Relaxed structures from a DFT study of the aqueous cleavage of the Si-N bond of Si(NHSiH3)(NH2)2-NHSiH3 (a cluster model of silicon nitride) by two HF; 3 further explicit waters, its parts already together

They can include metastable forms and fragments. Learned potentials proposed many of the starting structures.

The reactants' complex (2 F, 20 H, 4 N, 3 O and 3 Si atoms, singlet), relaxed in B3LYP-D4 in a continuum of water:
32
pbc="F F F"
N 0.866 0.708 -0.821
Si -0.364 -0.447 -0.574
N -0.666 -0.407 1.229
N 0.043 -2.066 -0.918
Si 1.227 -2.707 -2.017
N -1.809 -0.005 -1.35
Si -2.735 -0.979 -2.454
F 3.227 -0.438 0.7
F 1.747 -0.367 2.493
O 1.733 2.2 3.164
O 0.425 3.038 0.872
O -1.95 2.079 1.793
H 1.806 0.484 -0.479
H 0.925 1.126 -1.75
H -1.193 0.456 1.502
H -1.224 -1.208 1.549
H -0.513 -2.774 -0.431
H 1.77 -1.578 -2.806
H 0.599 -3.699 -2.925
H 2.338 -3.383 -1.301
H -2.172 0.935 -1.18
H -3.251 -2.21 -1.804
H -3.876 -0.153 -2.912
H -1.927 -1.397 -3.627
H 2.587 -0.421 1.513
H 0.23 -0.415 1.779
H 1.78 1.232 2.961
H 2.654 2.483 3.26
H 0.948 2.81 1.677
H 0.591 2.285 0.257
H -1.155 2.554 1.436
H -2.663 2.264 1.164

The products' complex (2 F, 20 H, 4 N, 3 O and 3 Si atoms, singlet), relaxed in B3LYP-D4 in a continuum of water:
32
pbc="F F F"
N 0.24 1.812 0.661
Si -0.536 0.065 0.238
N -1.001 -1.794 -0.196
N -1.881 0.726 -0.73
Si -3.34 1.438 -0.199
N 3.262 -0.789 -0.329
Si 3.152 -1.051 -2.044
F 0.761 -0.598 1.191
F 0.499 0.018 -1.128
O -1.551 0.076 1.662
O -3.377 -1.927 1.881
O 3.236 1.932 0.344
H 0.035 2.104 1.62
H -0.149 2.534 0.049
H -1.857 -2.096 0.284
H -1.165 -1.905 -1.199
H -1.703 0.797 -1.73
H -4.032 2.012 -1.389
H -3.152 2.556 0.771
H -4.301 0.498 0.442
H 3.986 -1.321 0.154
H 2.807 0.201 -2.758
H 2.178 -2.101 -2.444
H 4.503 -1.479 -2.49
H 1.267 1.842 0.549
H -0.263 -2.455 0.064
H 2.385 -0.847 0.198
H 3.464 2.456 -0.438
H -3.015 -2.52 2.555
H -1.052 -0.016 2.485
H 3.356 0.984 0.061
H -2.756 -1.154 1.864

An intermediate (2 F, 20 H, 4 N, 3 O and 3 Si atoms, singlet), relaxed in B3LYP-D4 in a continuum of water:
32
pbc="F F F"
N -1.098 0.338 0.656
Si -0.11 -0.957 -0.241
N 0.801 0.502 -1.17
N -0.807 -1.522 -1.71
Si -1.901 -2.854 -1.886
N 1.367 -1.429 0.509
Si 1.569 -2.664 1.705
F -0.966 -2.155 0.657
F 2.011 2.263 0.526
O -1.563 2.529 -1.133
O 0.477 4.139 -0.325
O 0.665 1.506 2.576
H -1.383 1.139 0.053
H -0.537 0.745 1.441
H 0.161 1.075 -1.73
H 1.505 0.139 -1.821
H -0.558 -1.057 -2.581
H -3.182 -2.654 -1.161
H -1.325 -4.148 -1.441
H -2.208 -2.963 -3.337
H -2.411 2.995 -1.108
H 0.805 -2.399 2.951
H 3.015 -2.688 2.051
H 1.192 -4.017 1.222
H -1.947 -0.058 1.07
H 1.302 1.161 -0.525
H 2.22 -0.929 0.267
H -0.886 3.19 -0.833
H 1.103 3.444 0.041
H 0.269 4.718 0.423
H 1.159 0.806 3.028
H 1.259 1.807 1.826

An intermediate (2 F, 20 H, 4 N, 3 O and 3 Si atoms, singlet), relaxed in B3LYP-D4 in a continuum of water:
32
pbc="F F F"
N -2.016 -0.919 0.545
Si -0.374 0.009 1.117
N 1.145 0.928 1.967
N -0.425 1.185 -0.263
Si -1.353 2.639 -0.257
N 0.706 -1.156 0.231
Si 1.461 -2.517 0.984
F -1.386 1.061 2.047
F -0.392 -1.069 2.47
O 2.275 1.898 -0.769
O -0.638 0.169 -3.369
O -0.619 -2.235 -2.016
H 1.878 1.166 1.29
H 0.287 0.386 -3.556
H 1.576 0.359 2.7
H 1.328 -0.687 -0.431
H -0.43 0.739 -1.184
H -0.861 3.589 0.773
H -2.82 2.47 -0.048
H -1.191 3.293 -1.586
H 2.361 2.862 -0.757
H 2.404 -3.117 -0.001
H 0.466 -3.557 1.345
H 2.259 -2.209 2.205
H -2.83 -0.561 1.052
H 0.856 1.805 2.408
H -0.154 -1.914 -1.193
H 1.305 1.727 -0.632
H -1.975 -1.926 0.722
H -0.605 -0.721 -2.942
H -0.023 -2.894 -2.402
H -2.213 -0.799 -0.451

An intermediate (2 F, 20 H, 4 N, 3 O and 3 Si atoms, singlet), relaxed in B3LYP-D4 in a continuum of water:
32
pbc="F F F"
N 1.476 0.477 0.512
Si -0.119 -0.334 0.464
N -0.717 0.875 1.899
N -0.37 -1.711 1.476
Si -0.025 -3.362 1.095
N -1.331 0.297 -0.624
Si -1.861 -0.514 -2.073
F 0.468 -1.386 -0.806
F 2.984 -0.5 2.191
O -0.151 3.604 1.033
O -0.02 2.728 -1.584
O 2.346 -0.997 -2.794
H 1.99 0.392 -0.368
H 2.309 -0.082 1.456
H -0.167 0.75 2.756
H -1.695 0.716 2.163
H -0.751 -1.566 2.41
H -0.813 -3.883 -0.051
H -0.386 -4.161 2.296
H 1.41 -3.607 0.8
H -0.845 4.271 1.136
H -2.198 -1.944 -1.865
H -3.091 0.189 -2.522
H -0.852 -0.422 -3.154
H 1.453 1.473 0.74
H -0.63 1.878 1.642
H -2.061 0.876 -0.207
H -0.119 3.413 0.064
H -0.624 3.162 -2.206
H -0.46 1.876 -1.356
H 3.169 -1.349 -2.425
H 1.679 -1.159 -2.099

An intermediate (2 F, 20 H, 4 N, 3 O and 3 Si atoms, singlet), relaxed in B3LYP-D4 in a continuum of water:
32
pbc="F F F"
N 2.262 -1.225 1.264
Si 0.87 -0.611 0.009
N 0.598 0.918 1.176
N -0.43 -1.509 0.838
Si -0.61 -3.218 0.926
N -0.273 0.15 -1.336
Si -1.924 -0.528 -1.522
F 1.209 -1.945 -0.98
F 2.154 0.265 -0.732
O -1.917 2.408 1.066
O -0.663 2.821 -1.135
O 1.959 3.074 -1.23
H 2.683 -2.096 0.925
H 1.903 -1.426 2.202
H 1.218 1.698 0.935
H 0.783 0.696 2.159
H -0.977 -1.008 1.537
H -1.677 -3.513 1.919
H 0.631 -3.913 1.374
H -1 -3.849 -0.361
H -2.702 1.871 0.885
H -2.747 -0.158 -0.357
H -2.482 0.131 -2.731
H -1.875 -1.981 -1.757
H 3.033 -0.558 1.371
H -0.365 1.309 1.16
H -0.392 1.222 -1.252
H -1.517 2.626 0.148
H -1.149 3.127 -1.914
H 0.951 3.033 -1.222
H 2.218 2.141 -1.139
H 0.229 0.044 -2.226

An intermediate (2 F, 20 H, 4 N, 3 O and 3 Si atoms, singlet), relaxed in B3LYP-D4 in a continuum of water:
32
pbc="F F F"
N 2.284 -1.243 1.524
Si 0.866 -0.597 0.305
N 0.332 0.7 1.452
N -0.342 -1.801 0.864
Si -0.357 -3.477 0.499
N -0.314 0.074 -1.143
Si -2.058 -0.352 -1.021
F 1.442 -1.763 -0.834
F 2.067 0.493 -0.335
O -1.366 2.7 0.766
O -0.815 3.466 -1.764
O 1.913 2.825 -1.827
H 2.743 -2.086 1.168
H 1.907 -1.478 2.446
H 1.095 1.325 1.715
H -0.058 0.344 2.326
H -0.901 -1.546 1.676
H -1.438 -4.113 1.304
H 0.91 -4.19 0.837
H -0.636 -3.776 -0.93
H -2.268 2.432 0.997
H -2.575 -0.062 0.326
H -2.752 0.529 -1.996
H -2.245 -1.753 -1.435
H 3.02 -0.546 1.67
H -0.771 1.91 1.012
H -0.21 1.092 -1.212
H -1.099 3.183 -0.854
H -1.363 2.95 -2.373
H 0.952 3.039 -1.832
H 1.978 2.004 -1.301
H 0.063 -0.286 -2.028
